First-principles data

Calculations on the (11-21) surface of Ni6Ge2B (space group P-62m) (slab: large) with r2SCAN yield a r²SCAN adsorption energy of OH of -0.76 eV. Calculations on the (021) surface of Pt3AuS4 (space group Cmmm) (slab: large) with r2SCAN yield a r²SCAN adsorption energy of OH of 0.20 eV. Calculations on the (001) surface of PtRuSbTe3 (space group P21) (slab: large) with r2SCAN yield a r²SCAN adsorption energy of OH of 0.59 eV, a r²SCAN adsorption energy of OOH of 3.68 eV and an E_ads(OH) − E_ads(OOH) (r2SCAN) of -3.09 eV. Calculations on PdRhTe4 (space group P21/c) (slab: large) with r2SCAN yield a r²SCAN adsorption energy of OH of 0.53 eV, a r²SCAN adsorption energy of OOH of 3.74 eV and an E_ads(OH) − E_ads(OOH) (r2SCAN) of -3.21 eV. Calculations on TiTa2Si6 (space group C222) (slab: large) with r2SCAN yield a r²SCAN adsorption energy of OH of -1.62 eV. Calculations on the (001) surface of MnFe6Co4Al (space group Pmm2) (slab: large) with r2SCAN yield a r²SCAN adsorption energy of OH of -1.23 eV. With r2SCAN, we obtain for the (001) surface of Pd3S (space group Cmcm) (slab: large) a r²SCAN adsorption energy of OH of -0.02 eV. Calculations on the (001) surface of NaIr2Si2 (space group I4/mmm) (slab: large) with r2SCAN yield a r²SCAN adsorption energy of OH of -1.35 eV, a r²SCAN adsorption energy of H2O of -0.60 eV and an E_ads(OH) − E_ads(H2O) (r2SCAN) of -0.75 eV. Calculations on the (131) surface of Hf5NbC6 (space group C2/m) (slab: large) with r2SCAN yield a r²SCAN adsorption energy of OH of -0.49 eV. Calculations on the (001) surface of LiNi8Ga3O16 (space group C2) (slab: large) with r2SCAN yield a r²SCAN adsorption energy of OH of 0.89 eV, a r²SCAN adsorption energy of OOH of 3.73 eV and an E_ads(OH) − E_ads(OOH) (r2SCAN) of -2.84 eV. Calculations on the (0001) surface of CsNi3S4 (space group P6/mmm) (slab: large) with r2SCAN yield a r²SCAN adsorption energy of OH of 1.05 eV, a r²SCAN adsorption energy of OOH of 4.41 eV and an E_ads(OH) − E_ads(OOH) (r2SCAN) of -3.36 eV. With r2SCAN, we obtain for Hf3Ti (space group P-6m2) (slab: large) (remark: −2.82 eV and −2.44 eV on other faces) a r²SCAN adsorption energy of OH of -2.90 eV. Calculations on PdRuSbTe3 (space group P21) (slab: large) with r2SCAN yield a r²SCAN adsorption energy of OH of 0.35 eV and a r²SCAN adsorption energy of OOH of 3.51 eV. With r2SCAN, we obtain for the (0001) surface of Cs2Pd9Pt4Rh2Te30 (space group P-31m) (slab: large) a r²SCAN adsorption energy of OH of 0.55 eV, a r²SCAN adsorption energy of OOH of 3.53 eV and an E_ads(OH) − E_ads(OOH) (r2SCAN) of -2.98 eV. Calculations on the (100) surface of ReTe3 (space group Im-3) (slab: large) with r2SCAN yield a r²SCAN adsorption energy of OH of -0.10 eV. With r2SCAN, we obtain for the (100) surface of La6(NH2)2As5 (space group P21/c) a r²SCAN adsorption energy of OH of -2.03 eV, a r²SCAN adsorption energy of H2O of -0.54 eV and an E_ads(OH) − E_ads(H2O) (r2SCAN) of -1.50 eV.